Computed values

Formula  Symmetry  Case  Functional  Result
monoclinic O₆Sr₂TaV  C2/m  gap: own, wavelength: 589, thickness: 500  r²SCAN+U  computed absorption onset relative to the band gap 0.40 eV; computed Kane energy at the minimum direct band gap 0.00 eV; n at 589 nm 2.33; birefringence Δn at 589 nm 0.258
orthorhombic ClI₂Zr  Pmmn  gap: HSE06, wavelength: 589, thickness: 500  an independent-particle absorption spectrum (r²SCAN+rVV10, shifted to HSE06's gap)  computed absorption onset relative to the band gap 0.36 eV; theoretical maximum solar cell efficiency for a film 500 nm thick 19.0 %; birefringence Δn at 589 nm 1.336
tetragonal F₂OTe  P4₁  gap: HSE06, wavelength: 589, thickness: 500  an independent-particle absorption spectrum (r²SCAN+rVV10, shifted to HSE06's gap)  computed absorption onset relative to the band gap 0.05 eV; difference in optical absorption threshold between polarizations 0.08 eV; optical absorption coefficient α at 589 nm 0.00 per μm; theoretical maximum solar cell efficiency for a film 500 nm thick 0.0 %; n at 589 nm 1.85; birefringence Δn at 589 nm 0.014
tetragonal ordered InSb₀.₂₅P₀.₇₅  P4̄m2  gap: HSE06, wavelength: 589, thickness: 500  an independent-particle absorption spectrum (r²SCAN, shifted to HSE06's gap)  computed absorption onset relative to the band gap 0.13 eV; difference in optical absorption threshold between polarizations 0.44 eV; optical absorption coefficient α at 589 nm 10.01 per μm; theoretical maximum solar cell efficiency for a film 500 nm thick 12.7 %; n at 589 nm 3.62; birefringence Δn at 589 nm 0.232
orthorhombic LuMgScSe₄  Imma  gap: G0W0, wavelength: 450, thickness: 500  an independent-particle absorption spectrum (r²SCAN, shifted to G0W0's gap)  computed absorption onset relative to the band gap 0.45 eV; n at 450 nm 2.58; birefringence Δn at 450 nm 0.043
monoclinic Li₂MgSe₄Sn  Pc  gap: HSE06, wavelength: 589, thickness: 500  an independent-particle absorption spectrum (r²SCAN+rVV10, shifted to HSE06's gap)  computed absorption onset relative to the band gap 0.02 eV; n at 589 nm 2.39; birefringence Δn at 589 nm 0.020
trigonal Na₂Se₂Sr  P3̄m1  gap: G0W0, wavelength: 589, thickness: 500  an independent-particle absorption spectrum (r²SCAN+rVV10, shifted to G0W0's gap)  computed absorption onset relative to the band gap 0.01 eV; n at 589 nm 2.01; birefringence Δn at 589 nm 0.005
CuSi2P3  Cc  gap: HSE06, wavelength: 589, thickness: 500  an independent-particle absorption spectrum (r²SCAN, shifted to HSE06's gap)  computed absorption onset relative to the band gap 0.90 eV; difference in optical absorption threshold between polarizations 0.11 eV; optical absorption coefficient α at 589 nm 7.21 per μm; theoretical maximum solar cell efficiency for a film 500 nm thick 13.3 %; n at 589 nm 4.23; birefringence Δn at 589 nm 0.518